Computed values

Task: estimate the r2SCAN+rVV10//rev-vdW-DF2 result for AlH2F on Ru(0001) (remark: the same calculation in rev-vdW-DF2 missed its lab check on binding energies).
Answer: harmonic free energy of adsorption at 10 Pa (200 °C) -2.77 eV, harmonic free energy of adsorption at 10 Pa (300 °C) -2.52 eV and harmonic free energy of adsorption at 10 Pa (400 °C) -2.28 eV

Task: estimate the rev-vdW-DF2 result for Pt(acac)2(ads) on Pt(111) (acac: acetylacetonate).
Answer: zero-point energy change on adsorption -0.02 eV, net Bader charge on the adsorbate 0.56 e, work function change on adsorption (one adsorbate per 1.69 nm²) -1.54 eV and highest harmonic wavenumber of the adsorbate 3040 cm-1

Q: What does r2SCAN+rVV10 give for polar orthorhombic (Pca21) Hf0.5Zr0.5O2 with Mg on 3.12% of the cation sites and compensating vacancies on 1.56% of the O sites ((111) film at +1% biaxial strain, one quasi-random Zr16Hf15MgO63 cell, single domain, axis 1 the long one and 3 along the polarization as counted from fluorite) (remark: not checked against measurements)?
A: The elastic constant C11 is 336 GPa, the elastic constant C22 is 382 GPa, the elastic constant C33 is 384 GPa, the elastic constant C23 is 122 GPa, the elastic constant C13 is 97 GPa and the elastic constant C12 is 125 GPa.

Task: estimate the r2SCAN-D4/SMD//B3LYP-D4 result for splitting of Si(CH3)2F–OSiH3 (a cluster mimicking low-k organosilica) at the Si–O bond by H3PO4 under aqueous conditions (3 further explicit waters, etchant at 1 mol/L, associative path) (remark: this method missed its lab check).
Answer: Gibbs energy barrier at 25 °C (largest rise from the reactants or any minimum reached first) 78.4 kJ/mol and log10 of the Eyring rate per bond in s⁻¹ (25 °C, 1 mol/L of etchant) -0.9

Task: estimate the r²SCAN result for a freestanding 1.19 nm thick membrane with (101) surface orientation, made of tungsten silicide (WSi2) [I4/mmm] (12 atomic layers, both faces Si-terminated and cut 0.99 Å above the next W layer) (remark: this method missed its lab check on elements' work functions).
Answer: work function 5.11 eV

Task: estimate the transition-state theory on r2SCAN+rVV10 result for the reaction MoO2Cl2 → MoO2Cl* + Cl* at a full inhibitor layer of 3-hexyne (bound by hexyne + H* → C6H11*; 2.5 per nm²) on a-HfO2 (6.7 OH/nm²) (1.19 nm² cell, gas at 10 Pa) (remark: not checked against measurements; from a constrained structure, not a true saddle; one patch of a glass that a learned potential made; the true top may be higher; with estimated vibrations).
Answer: log10 of the prefactor of the reaction from the adsorbed state in s⁻¹ (400 °C) 11.7 and log10 of the rate constant of the reaction from the adsorbed state in s⁻¹ (400 °C) 12.6

Task: estimate the LDA result for a periodic (001) heterostructure of alternating SrTiO3 and BaTiO3 perovskite layers (1 and 1 cation planes in turn, stress-free) (remark: not checked against measurements).
Answer: energy relative to 0.5 perovskite SrTiO3 + 0.5 perovskite BaTiO3 10.4 meV per formula unit

Task: estimate the rev-vdW-DF2//r2SCAN+rVV10 result for the removal of one surface atom as TiF4(g) on TiN(111), with a full layer of O in the places of the next N, after adsorbing 6.5 F per nm² (0.93 nm² cell) (remark: not checked against measurements; a rebuilt layer, which a real surface needn't reach; an upper bound).
Answer: removal energy (at the easiest site found, with any ligands taken from the surface) 1.10 eV